TM predicts that Ag2Cu (I4/mmm) has an atomic volume of 15 Å^3/atom.